Computed values

According to DFT (r2SCAN), Hg2Mn2SeTe3 in P3m1 (on the lattice of Hg2Zn2SeTe3) has a magnetic moment per atom of 1.25 μ_B/atom.
At the r2SCAN-L level, CoCu intermetallic in Pmma, No. 51 (pressurized to 20 GPa) shows a magnetic moment per atom of 0.82 μ_B/atom.
At the r2SCAN+D3(BJ) level, V2Pt2Se7Te in P3m1 (spins alternating (10-10) planes) shows a magnetic moment per atom of 0.00 μ_B/atom.
According to DFT (r2SCAN), CrPt4RhP in P4/mmm has a magnetic moment per atom of 0.39 μ_B/atom.
At the hybrid DFT (HSE06) level, the vanadium selenide VSe in P6_3/mmc, No. 194 ((0001)-plane biaxial strain: +1%) (remark: not the ground state) shows a magnetic moment per atom of 1.50 μ_B/atom.
According to DFT (PBEsol), the calcium ruthenium oxide Ca4RuO6 in R-3c, No. 167 (uniaxial ε_[0001] = -2.4%, ε⊥ = 0) has a magnetic moment per atom of 0.18 μ_B/atom.
At the DFT (r2SCAN) level, CoAg2Cu2 intermetallic in I4/mmm, No. 139 (+2% biaxial (001) strain at constant perpendicular cell length) shows a magnetic moment per atom of 0.36 μ_B/atom.
According to N12, the iron cobalt sulfide Fe3CoS6 in R-3, No. 148 has a magnetic moment per atom of 0.24 μ_B/atom.
According to hybrid DFT (HSE06), mawsonite (Cu6Fe2SnS8) ((001)-plane biaxial strain: -1.5%) (remark: not the ground state) has a magnetic moment per atom of 0.48 μ_B/atom.
According to DFT-LDA, WMoCo8Al2 intermetallic in P3m1, No. 156 has a magnetic moment per atom of 0.00 μ_B/atom.
According to LAK, W2CoPt intermetallic in Pmmm, No. 47 (constrained to the W2IrPt lattice) has a magnetic moment per atom of 0.35 μ_B/atom.
At the hybrid DFT (HSE06) level, Mg2ScCrO6 in C2/m shows a magnetic moment per atom of 0.10 μ_B/atom.
At the hybrid DFT (HSE06) level, UAuGa intermetallic in P6_3/mmc, No. 194 shows a magnetic moment per atom of 1.06 μ_B/atom.
At the DFT (r2SCAN) level, MnAl in Pm-3m (-0.75% uniaxial strain along [111]) shows a magnetic moment per atom of 1.58 μ_B/atom.
At the DFT (r2SCAN) level, TaVTi2Se8 in P-1 (on the lattice of TaVSn2Se8) shows a magnetic moment per atom of 0.17 μ_B/atom.
At the r2SCAN+rVV10 level, Co3Pd in P-6m2 shows a magnetic moment per atom of 1.46 μ_B/atom.
According to DFT (PBEsol), the cobalt nitride Co3N in P6_322, No. 182 ((11-20)-plane biaxial strain: -0.5%) (remark: doubtful) has a magnetic moment per atom of 0.61 μ_B/atom.
At the hybrid DFT (HSE06) level, CaBi3Fe3TiO12 in R3, No. 146 shows a magnetic moment per atom of 0.75 μ_B/atom.
At the OFR2 level, FeCo4Zn5 intermetallic in P4/mmm, No. 123 shows a magnetic moment per atom of 0.81 μ_B/atom.
According to TM, NiZrGeAs in P4/nmm, No. 129 (strained +2.25% in shear between [110] and [001]) has a magnetic moment per atom of 0.07 μ_B/atom.
According to DFT (PBEsol), the gold nickel oxide AuNiO2 in C2/c, No. 15 (constrained to the AgNiO2 lattice) has a magnetic moment per atom of 0.19 μ_B/atom.
According to LDA+SOC, Pt3Ni in P4/mmm has a magnetic moment per atom of 0.02 μ_B/atom.
At the r2SCAN+rVV10 level, C14H24N2NiO15P4 in C2/c, No. 15 ((001)-plane biaxial strain: +1%) shows a magnetic moment per atom of 0.03 μ_B/atom.
At the hybrid DFT (HSE06) level, CrSeS in P3m1, No. 156 (constrained to the VSeS lattice) shows a magnetic moment per atom of 0.84 μ_B/atom.